compound, case, functional, mean distance from Be to 3 O neighbours (for the defect's Be) [Å]
beta-Ga₂O₃, "nearest-neighbor Be_{Ga}–Fe_{Ga} pair, C1-symmetry pair on gallium sites with coordination numbers 4 and 6, Q = +1 e", HSE06 at r²SCAN's lattice, 1.580